Compound; Space group; Theory; Result
Pd₄Sb; Cmmm, no. 65; DFT (r2SCAN); "unscreened plasma energy of free electrons 5.62 eV; least unscreened plasma energy over polarisations 5.20 eV; plasmonic quality −ε1/ε2 at 633 nm 0.31; sunlight absorbed by an opaque piece 36 %; daylight through a 10 nm film 27 %; width of hyperbolic range 0.00 eV"
Sc₅Pt₂Au₂; Cmce, no. 64; DFT (r2SCAN); "states at the Fermi level per eV per atom of its element (Sc 3d) 0.98; states at the Fermi level per eV per atom of its element (Pt 5d) 0.12; states at the Fermi level per eV per atom of its element (Au 5d) 0.064"